Computed values

| formula | case | theory | remark | result |
|---|---|---|---|---|
| α-AlF$_3$(01$\bar{1}$2) plus one AlF$_3$ unit | ligand transfer F* + SiHCl(CH3)2 → Cl* + SiHF(CH3)2, which hands Cl to the added Al atom (originally bonded to 5 F), 1.92 nm² surface cell | r²SCAN+rVV10 | - | Bader charge of the reacting F at the TS -0.89 e; Bader charge of the reacting Si at the TS 2.90 e; Bader charge of the reacting Cl at the TS -0.78 e |
| fluorinated wurtzite ZnO (10$\bar{1}$0) surface with an F coverage of 11.9 nm⁻² | ligand transfer F* + SiCl2(CH3)2 → Cl* + SiFCl(CH3)2, which hands Cl to a top Zn atom (originally bonded to 4 F and 1 O), 1.34 nm² surface cell | r²SCAN+rVV10 | the surface is metastable, as it has a lower form | Bader charge of the reacting F at the TS -0.82 e; Bader charge of the reacting Si at the TS 2.94 e; Bader charge of the reacting Cl at the TS -0.69 e |
| W(110) with 3.5 F per nm² on its terrace | etch step *WOF2 + *F → WOF3(g) (the W is an adatom, and takes F from the terrace), 1.13 nm² cell | r²SCAN+rVV10 | - | Bader charge of the reacting F at the TS -0.72 e |
| Nb(110) with 3.3 F per nm² on its terrace | etch step *NbF2 + *F → NbF3(g) (the Nb is an adatom, and takes F from the terrace), 1.23 nm² cell | r²SCAN+rVV10 | - | Bader charge of the reacting F at the TS -0.77 e |